{"compound": "monoclinic HfSn3S5Se3", "space_group": "Pm", "system": "2D sheet, 1 layer", "method": "r²SCAN+rVV10+SOC", "electron affinity χ [eV]": 5.7}